Computed values

the reaction Co(CO)3(NO)* → Co(CO)2(NO)* + CO* on Si-terminated CoSi2(111) precovered with 16.1 Si per nm², 1.12 nm² cell / rev-vdW-DF2 / Co-C distance in the transition state (breaking bond): 3.13 Å / magnitude of the transition state's imaginary frequency (rigid slab): 40 cm-1 / net Bader charge on the adsorbate in the transition state: -2.06 e / zero-point correction to the forward barrier: -0.05 eV